The reaction Nb-O + CH3OH → Nb-OCH3 + H-O of one molecule with one Nb-O bond in amorphous Nb2O5 (at one 1.8 Å bond picked for a low product, with the attacked Nb bonded to 5 O, and the leaving O to 2 Nb at an angle of 142° to the bond) was studied in r²SCAN+rVV10 (remark: a learned potential made the glass; other bonds change too; the attacked bond doesn't fully break), where its zero-point energy (ZPE) contribution to the transition state energy, referenced to the isolated molecule and the empty glass equals -0.03 eV and its zero-point vibrational energy correction to the reaction energy (isolated molecule and bare glass as reactants) equals 0.10 eV. Within r²SCAN+rVV10, the reaction As-Se + NH3 → As-NH2 + H-Se of one molecule with one As-Se bond in As2Se3 with an amorphous structure (for one representative 2.41 Å As–Se bond, attacked As coordinated by 3 Se, leaving Se by 2 As, As–Se–As angle 94°) (remark: a learned potential made the glass; a higher saddle may lie on the way) is found to have a zero-point energy (ZPE) contribution to the transition state energy, referenced to the isolated molecule and the empty glass of -0.05 eV. The ligand transfer O* + NbCl5 → O-NbCl4* + Cl*, which hands Cl to a top Al atom (originally bonded to 3 O) on bare a-Al2O3 slab (in-plane supercell area: 1.11 nm2) was studied in r²SCAN+rVV10 (remark: one patch of a glass that a learned potential made), where its ΔZPE‡ (separated reactants → TS) equals 0.02 eV and its zero-point energy correction to the reaction energy, from separated reactants to product equals 0.01 eV. Within r²SCAN+rVV10, the reaction Si-N + H2 → Si-H + H-N of one molecule with one Si-N bond in Si4O5N2 with an amorphous structure (one representative bond, length 1.73 Å, reacting Si center with 2 O and 2 N neighbors, departing N with 3 Si at 131° and 131° relative to the bond) (remark: a learned potential made the glass; rough, as the saddle's unstable mode wasn't resolved; the attacked bond doesn't fully break; a higher saddle may lie on the way) is found to have a zero-point energy (ZPE) contribution to the transition state energy, referenced to the isolated molecule and the empty glass of 0.15 eV. The etch step (*Si)2(*SiI)SiI + Br(g) → (*Si)2SiIBr + *SiI• (Br• breaking the Si-Si dimer bond) on Si(100)-(2×1) slab fully I-capped at the dimers, one I per dimer atom (in-plane supercell area: 1.18 nm2) was studied in r²SCAN+rVV10 (remark: includes the strain of a crowded layer; without the halogen atom's spin-orbit coupling), where its ΔZPE‡ (separated reactants → TS) equals 0.00 eV and its ΔZPE_ads (before reaction) equals 0.01 eV.